Simulation summary

According to PBE, the (010) surface plane of Rh2Cu3Al5 [No. 8] (8.2 Å film) has a density of states within about 0.2 eV of the Fermi energy of 0.396 states/eV per atom.
According to PBE, the (100) surface of Mn2Sb [P4/nmm] (7.7 Å film) (remark: not the ground state) has a density of states within about 0.2 eV of the Fermi energy of 0.851 states/eV per atom, a spin polarization P close to the Fermi level of -9.60 % and a maximum atom-resolved spin moment of 3.272 Bohr magnetons.
According to PBEsol, the (11-20) surface of SnHfGe2 [R3m] (13.0 Å film) (remark: doubtful: the cells may differ in a second way, such as a distortion that only some of them made, so their differences needn't come from the stated change) has a density of states within about 0.2 eV of the Fermi energy of 0.456 states/eV per atom.
At the r2SCAN level, the (010) surface plane of Fe3NiSi2 [No. 38] (7.8 Å film) shows a density of states within about 0.2 eV of the Fermi energy of 0.525 states/eV per atom, a spin polarization P close to the Fermi level of -44.91 % and a maximum atom-resolved spin moment of 2.560 Bohr magnetons.